r2SCAN predicts that Ho5In3 [I4/mcm] has a logarithmic mean energy of the phonons that couple in r2SCAN of 8.5 meV, a London penetration depth without defects in r2SCAN of 99 nm, a coherence length without defects in r2SCAN of 632 nm and a product of λ and the phonons' mean square energy in r2SCAN of 46 meV².
r2SCAN predicts that Nb2PtC [P63/mmc] has a logarithmic mean energy of the phonons that couple in r2SCAN of 8.9 meV, a London penetration depth without defects in r2SCAN of 68 nm, a coherence length without defects in r2SCAN of 30 nm, a spread of the superconducting gap over the Fermi surface in r2SCAN of 57 % and a product of λ and the phonons' mean square energy in r2SCAN of 422 meV².
r2SCAN gives LiNi2Si [Fm-3m] a logarithmic mean energy of the phonons that couple in r2SCAN of 20.4 meV and a product of λ and the phonons' mean square energy in r2SCAN of 196 meV².